Calculated properties

Crystal  System  Theory  Remark  BE(Sb 3d5/2) relative to E_vac of the surface prior to adsorption (single-line experimental calibration) [eV]
α-cristobalite SiO₂(101) with 4.9 Q³ silanols/nm²  Sb atom (in C3H9ClSbSiTe; bonded to Cl and Te, and to O of the surface) of the adsorbed product of the step O-SbCl2* + Te(SiMe3)2 → O-SbCl(Te(SiMe3))* + SiMe3Cl (earlier: SbCl3 binds at O-H and loses Cl as HCl), adsorption density 0.61 nm⁻²  PBEsol ΔSCF on r²SCAN+rVV10 geometries  its lab check passed, but had no case like this; its calibration, in a metal, may not carry over; the product may have lower forms; less sure, as electrons probably drifted into a level that the hole pulls down  535.68